Formula & Symmetry & Case & Functional & Remark & Result \\
\hline
pyridine adsorbed on bare WC(0001), ending in W & - & coverage 1.14 per nm², intact & r2SCAN+rVV10 & - & surface deformation energy 0.43 eV; E$_{def}$(adsorbate) 1.19 eV; interaction term of the adsorption energy, with adsorbate and surface in their deformed geometries -4.64 eV; change in nonlocal dispersion energy on adsorption -0.69 eV \\
H interstitial in amorphous In-Si-Zn-O (In:Si:Zn = 3:1:2) & - & independent structural model 3 with 145 atoms & HISS + transition-state theory with r2SCAN prefactors & a learned potential made the glass; the activation energy is too high, to judge by measurements on In-Ga-Zn oxides & E$_a$ from an Arrhenius fit of the defect diffusivity over 100–400 °C, charge state +1 1.14 eV; log₁₀(D₀ / cm² s⁻¹) for charge state +1, 100–400 °C -2.0 \\
corundum (Al$_2$O$_3$) & - & Y$_{Al}$-Y$_{Al}$, charge +2, spin 1, about C1 symmetry, nucleus: O with 3 Al at 1.87 to 2.02 Å, with the most spin & PBEsol on HSE06 geometries & - & ¹⁷O hyperfine coupling (A$_{xx}$ + A$_{yy}$ + A$_{zz}$)/3 -11.1 MHz; ¹⁷O dipolar hyperfine coupling T (A∥ = a$_{iso}$ + 2T) -38.1 MHz; electric quadrupole interaction constant eQV_zz/h of O-17 -7.29 MHz; Voronoi atomic spin population ρ 0.482 electrons \\
Mn-substituted ZnO in the layered hexagonal phase, kept flat, with Mn at 4.17% cation-site occupancy & - & no applied stress, one SQS realization with cell contents Zn$_{46}$Mn$_2$O$_{48}$ & r²SCAN & not checked against measurements & unit-cell edge length a 3.426 Å; c-axis lattice constant 4.472 Å \\
zinc-blende SiGe & - & Ni$_{Si}$ center, an ordered alloy, charge -1, spin 1/2, about Cs symmetry, nucleus: Si with 4 Ge at 2.40 to 2.42 Å, 3.74 Å from the atom with the most spin, mean of 2 alike & r2SCAN on HSE06 geometries & not the lowest state that a search found; not HSE06's ground state & Voronoi atomic spin population ρ 0.018 electrons \\
Zn interstitial near the interface of noncrystalline SiO$_2$ on noncrystalline InGaZnO$_4$ (model 2) & - & 0.7 Å into the amorphous SiO2 from interface 1, bonded to 4 O at charge +2, bonded to 4 O at charge 0, Fermi level at the VBM of amorphous InGaZnO4, against hcp Zn & r²SCAN & one site in one model; not checked against measurements & E^f (q = +1) -1.45 eV \\
bare Co(0001) & - & C atom (bonded to 2 H, C and Ga; C-C 1.52 Å, C-Ga 2.00 Å) of intact adsorbed GaEt3, coverage 1.19 per nm² & r2SCAN+rVV10 & at best metastable, as a reacted form is lower & shortest C-H bond distance 1.09 Å; d$_{max}$(C–H) 1.10 Å; vertical distance above the highest heavy atom of the adsorbate-free surface 3.3 Å \\
amorphous Al2SiO5 & - & reaction Si-O + H2 → Si-H + H-O of one molecule with one Si-O bond, at one 1.61 Å bond picked for a low product, with the attacked Si bonded to 4 O, and the leaving O to 1 Si and 1 Al at an angle of 113° to the bond & r2SCAN+rVV10 & this method missed its lab check on reaction energies; a learned potential made the glass; other bonds change too; the search is unsure in glasses with a metal & E(product) − E(empty glass) − E(free molecule) 0.47 eV \\
(0001) surface of β-Si$_3$N$_4$ covered by 6.0 NH$_2$ and 6.0 NH per nm² & - & reaction N-AlCl2* + NH3 + NH3 → N-AlCl(NH2)* + NH3·HCl (co-reactant's ligand exchange; following N-H* + AlCl3 → N-AlCl2* + HCl; the grafted Al is bonded to one N and two NH2 of the surface), 1.50 nm² slab cell & HSE06-D3(BJ)//r2SCAN+rVV10 & r2SCAN+rVV10 missed its lab check on barriers; other bonds change too; the saddle covers only part of the step & forward barrier from an intermediate state 0.62 eV; energy of the transition state above the separated reactants -0.42 eV; E$_b$,rev from an intermediate state 0.71 eV \\
product complex of the gas-phase ligand exchange Sn(N(CH3)2)4 + AlCl3 → Sn(N(CH3)2)3Cl + Al(N(CH3)2)Cl2 & - & total electron spin 0 & ωB97M-V//ωB97X-D3(BJ) & not checked against measurements & ΔH_298 with respect to the isolated reactants -235.6 kJ/mol \\
cassiterite (SnO$_2$) & - & Pd$_{Sn}$ center, net magnetization 0 μB (q = 0), 1 μB (q = -1) & r²SCAN & one charge would lose its carrier to a band; from an extrapolated curve; such barriers missed their lab check, and real ones can be far lower & Marcus-theory energy barrier to electron capture, initial charge 0 0.46 eV; Marcus activation energy for hole capture by the defect in charge state -1 0.42 eV \\
Nb$_2$N & P$\bar{3}$1m, no. 162 & vacancy-assisted hafnium migration, substitutional on the Nb site, paired with V_Nb & r²SCAN & this method missed its lab check & extrinsic diffusion activation energy (fixed vacancy concentration) 3.13 eV \\
Ni/β-Mo$_2$N(001) (single adatom, clean surface) & - & - & rev-vdW-DF2 & the same calculation in r2SCAN+rVV10 missed its lab check on metal adatoms; the program warned about an electronic state & E$_{ads}$ (vs. isolated atom, negative = bound) -4.359 eV \\
amorphous Si$_2$N$_2$O with NH$_2$, OH and NH surface densities of 1.7, 3.4 and 3.4 nm⁻², respectively & - & etch step (*N)(*O)2Si(NH2) + HF(g) + HF(g) → (*O)2SiF(NH2) + *NH + HF(g) (HF breaking the Si-N back bond, with a second HF as the proton's relay), 1.18 nm² slab cell, reaction at the Si with starting bonds of 1.63 and 1.64 Å to O and 1.71 and 1.72 Å to N, of which the 1.72 Å one is cleaved & RPBE//r2SCAN+rVV10 & not checked against measurements; its edge-sharing tetrahedra may be unusually reactive; one patch of a glass that a learned potential made; one site of one small amorphous model; the surface is metastable, as it has a lower form & overall reaction energy (isolated reactants to isolated products) -0.07 eV; E(adsorbed products) − E(separated reactants) -0.05 eV; E$_{des}$ of the gaseous product -0.02 eV \\
CuAu-type GaInAs$_2$ & - & Te$_{As}$-Zn$_{Ga}$, In and Ga in alternate (001) planes (the real alloy is mostly random), charge 0, atom: In with 3 As at 2.60 to 2.61 Å and 1 Te at 2.83 Å, 2.8 Å from the defect & r2SCAN ΔSCF & such values missed their lab check, which had only other elements; one k-point can split like atoms by about 0.3 eV & In 3d XPS chemical shift relative to the defect-free host 0.20 eV; initial-state In 3d binding-energy shift with respect to the pristine crystal 0.20 eV; screening contribution to the In 3d binding-energy shift with respect to the pristine crystal 0.00 eV \\
Ni_6/SiO$_2$(101) (α-cristobalite, 2.4 OSiMe3 nm⁻², 2.4 OH nm⁻²) & - & lowest-energy structure found, unreacted with the surface & rev-vdW-DF2 & the same calculation in r2SCAN+rVV10 missed its lab check; may include a change of the surface itself; an atom lies within the surface; includes the cost of raising sunken adatoms to the surface; rests on an intact structure that is metastable against reacting with the surface & binding energy per atom relative to isolated adatoms (positive = bound) 1.05 eV; binding energy of one atom to the rest of the adsorbed cluster, relative to an isolated adatom (positive if bound) 1.54 eV \\